1. Ca + Fe system (two neutral atoms in free space), lowest electronic state found, relative to the separate atoms: scalar-relativistic MP2 (remark: not checked against measurements; less sure, as one determinant describes the pair poorly) interaction energy (1.8 Å apart) 2.444 eV
2. CH2CHC(O)CHCHCCH* → CHCHC(O)CHCHCCH* + H* on Mo(110): r2SCAN+rVV10//rev-vdW-DF2 (remark: not checked against measurements) reaction energy (each species adsorbed separately) -0.67 eV
3. hydroxylated monoclinic HfO2(-111), with 2.3 terminal OH and 2.3 bridging OH per nm², Hf atom (in HfI3; bonded to 3 I, and to 3 O of the surface) of reacted HfI4 (split into HfI3 (on Hf and O) and I (on Hf)), coverage 0.76 per nm²: r2SCAN ΔSCF on r2SCAN+rVV10 geometries (remark: its lab check passed, but had no case like this; other products may be lower; less sure for a transition metal in a compound) core-level Hf 4f7/2 binding-energy shift (relative to the substrate's own line) 0.54 eV, initial-state part of the Hf 4f7/2 shift (relative to the substrate's own line) 0.88 eV, final-state (screening) part of the Hf 4f7/2 shift (relative to the substrate's own line) -0.34 eV
4. amorphous oxide with a metal composition of In:Ga:Zn = 2:2:1, O atom (bonded to 1 In, 1 Ga and 1 Zn; 3.74 Å from the defect) at interstitial H (charge -1; as a hydroxyl; nearest metals Ga at 2.3 Å, In at 2.7 Å, Ga at 2.9 Å, In at 2.9 Å and Ga at 2.9 Å): LAK on r2SCAN geometries (remark: such values missed their lab check; a learned potential made the glass; metals trap two of the electrons, and in HSE06 such forms are almost never as stable as charge +1) quadrupole coupling C_Q of ¹⁷O 5.03 MHz
5. gas-phase reaction CH2NH → HCN + H2: optB88-vdW//PBE0-D3(BJ) (remark: the same calculation in ωB97M-V missed its lab check on main-group barriers) activation enthalpy at 298 K (one step) 374.9 kJ/mol
6. gas-phase reaction HfCl(OMe)3 → Hf(OMe)3 + Cl: PBE0-D3(BJ) Hf-Cl distance to the leaving ligand in the reactant 2.370 Å, total Wiberg-Mayer bond order to the leaving ligand 0.88, relaxed force constant of the bond that breaks 212 N/m, Bader charge on the leaving ligand in the reactant -0.70 e, electronic dissociation energy to unrelaxed fragments 539 kJ/mol
7. clean Si0.75Ge0.25(001)-2×1, strained to the lattice of Si (−1.0%), reaction AsH3(g) → AsH2* + H* (dissociative adsorption) at the two atoms of one dimer (bare Ge and bare Ge), 2.36 nm² cell: rev-vdW-DF2//r2SCAN+rVV10 (remark: r2SCAN+rVV10 missed its lab check on barriers; one random arrangement of the alloy; the adsorbed state is at another site) activation barrier (from the adsorbed state) 0.87 eV
8. ZrSi2 [Cmcm], P on Si's site, the 4c Si site whose nearest neighbor is Si at 2.39 Å: PBEsol (remark: not checked against measurements) formation energy relative to that of P's most stable site (extreme Zr-rich limit, where a native defect costs no energy) 0.00 eV, formation energy relative to that of P's most stable site (extreme Si-rich limit, where a native defect costs no energy) 0.03 eV, formation energy relative to that of P's most stable site (chemical potentials midway between their two extremes) 0.00 eV
9. sulfur adatom on a clean tungsten (110) surface, coverage 0.88 per nm²: r2SCAN+rVV10 shortest bond from adsorbate S to surface W 2.39 Å
10. amorphous MoO3 with 4.1 OH/nm² (model of the native oxide on Mo), tricarbonyl(trimethylenemethane)ruthenium adsorbed on a full inhibitor layer of 3-hexyne (bound by hexyne + H* → C6H11*; 2.7 per nm²), less one molecule per cell,, 1.46 nm² cell, gas at 10 Pa: transition-state theory on HSE06-D3(BJ)//r2SCAN+rVV10 (remark: not checked against measurements; one patch of a glass that a learned potential made; with estimated vibrations) log10 of the equilibrium fractional coverage by the intact molecule, ignoring reactions (250 °C) -6.6
11. In-doped 180° (010) domain wall (In on the Hf site) in the polar orthorhombic Pca2_1 phase of Hf0.5Zr0.5O2, with the tetragonal pattern reversed and the polar layers in register, which is locally Pbca, cations ordered in planes that alternate along c, charge -1, defect at (0, 0, 0) of the non-polar parent's cell, one defect per 53 Å² of wall: r2SCAN+rVV10 shortest bond of In (at its best place at the wall) 2.09 Å, Bader charge of In (at its best place at the wall) 2.03 e, shortest bond of In (in its preferred domain) 2.09 Å, Bader charge of In (in its preferred domain) 2.03 e
12. bare Rh(111), In atom (in CH3In; bonded to C, and to 3 Rh of the surface) of reacted InMe3 (split into CH3In (on Rh) and 2 × CH3 (on Rh)), coverage 1.01 per nm²: r2SCAN ΔSCF on r2SCAN+rVV10 geometries (remark: its lab check passed, but had no case like this; its calibration, in a metal, may not carry over; other products may be lower) core-level In 3d5/2 binding energy (from the Fermi level, calibrated to one measured line) 443.67 eV